DFT results

compound	space group	system	functional	result	measured
Sn3Pb4S7	Imm2, orthorhombic	uniaxially strained by -3% along [100]	r2SCAN	lattice constant a 4.050 Å; unit-cell parameter b 5.915 Å; c-axis length 29.77 Å; theoretical density 6.562 g/cc; mean distance to the closest neighbouring atom 2.908 Å; distance from lead to the closest atom in its first coordination shell 2.935 Å	-
alpha-B	R-3m	+0.8% uniaxial strain along [11-20]	HSE06	lattice constant a 4.880 Å; c-axis length 12.49 Å; theoretical density 2.496 g/cc; mean distance to the closest neighbouring atom 1.718 Å; distance from boron to the closest atom in its first coordination shell 1.666 Å; longest B–neighbour distance in the first coordination sphere 2.028 Å	unstrained B (phase not stated): density = 2.34 g/cm³ (at STP); unstrained B (α-rhombohedral, R-3m): a = 4.908, c = 12.567 Å
Ga2Ca2O5	Ima2, orthorhombic	-	r2SCAN	lattice constant a 14.62 Å; unit-cell parameter b 5.589 Å; c-axis length 5.365 Å; theoretical density 4.539 g/cc; mean distance to the closest neighbouring atom 1.979 Å; distance from gallium to the closest atom in its first coordination shell 1.825 Å	-
Ir4FeSr2Ge3	P-4m2, tetragonal	-	PBEsol	lattice constant a 4.198 Å; c-axis length 10.32 Å; theoretical density 11.12 g/cc; mean distance to the closest neighbouring atom 2.629 Å; distance from iron to the closest atom in its first coordination shell 2.479 Å; longest Fe–neighbour distance in the first coordination sphere 2.479 Å	-
Pt2TaS2Se4	P3m1, trigonal	-	r2SCAN+D3(BJ)	lattice constant a 3.591 Å; c-axis length 17.11 Å; theoretical density 8.270 g/cc; mean distance to the closest neighbouring atom 2.486 Å; distance from platinum to the closest atom in its first coordination shell 2.408 Å; longest Pt–neighbour distance in the first coordination sphere 2.488 Å	-
Mn4CrNb5	P4/mmm, tetragonal	(001) in-plane biaxial strain of -1.5%	PBEsol	lattice constant a 2.989 Å; c-axis length 15.34 Å; theoretical density 8.920 g/cc; mean distance to the closest neighbouring atom 2.608 Å; distance from chromium to the closest atom in its first coordination shell 2.620 Å; longest Cr–neighbour distance in the first coordination sphere 2.620 Å	-
CrC	Fm-3m	-	PBEsol	lattice constant a 4.033 Å; theoretical density 6.483 g/cc; mean distance to the closest neighbouring atom 2.016 Å; distance from carbon to the closest atom in its first coordination shell 2.016 Å; longest C–neighbour distance in the first coordination sphere 2.016 Å	a = 4.03 Å (NaCl type)
WCrNi	Imma	+2% biaxial strain in the (010) plane	r2SCAN	lattice constant a 4.659 Å; unit-cell parameter b 4.665 Å; c-axis length 6.963 Å; theoretical density 12.93 g/cc; mean distance to the closest neighbouring atom 2.467 Å; distance from chromium to the closest atom in its first coordination shell 2.329 Å	-
CuAl2O4	Fd-3m	at 6 GPa	r2SCAN	lattice constant a 7.999 Å; theoretical density 4.712 g/cc; mean distance to the closest neighbouring atom 1.898 Å; distance from oxygen to the closest atom in its first coordination shell 1.893 Å; longest O–neighbour distance in the first coordination sphere 1.929 Å; volumetric strain -2.677 %	CuAl2O4 (partly inverse spinel, Fd-3m) at ambient pressure: a = 8.086 Å (inversion parameter 0.20); CuAl2O4 (spinel, Fd-3m) at ambient pressure: density = 4.55 g/cm³ (X-ray density)
NiCoFe2B4	Amm2, orthorhombic	(010) in-plane biaxial strain of -0.5%	PBEsol	lattice constant a 5.983 Å; unit-cell parameter b 2.846 Å; c-axis length 7.191 Å; theoretical density 7.393 g/cc; mean distance to the closest neighbouring atom 1.943 Å; distance from boron to the closest atom in its first coordination shell 1.814 Å	-
CuSnBaSe3	P21/m, monoclinic	(010) in-plane biaxial strain of -1%	r2SCAN	lattice constant a 8.820 Å; unit-cell parameter b 4.221 Å; c-axis length 8.984 Å; theoretical density 5.744 g/cc; mean distance to the closest neighbouring atom 2.704 Å; distance from selenium to the closest atom in its first coordination shell 2.415 Å	-
TiCs2F2Br4	C2/m, monoclinic	-	r2SCAN	lattice constant a 12.74 Å; unit-cell parameter b 7.580 Å; c-axis length 7.563 Å; theoretical density 3.781 g/cc; mean distance to the closest neighbouring atom 2.442 Å; angle β between the conventional lattice vectors a and c 126.1 degrees	-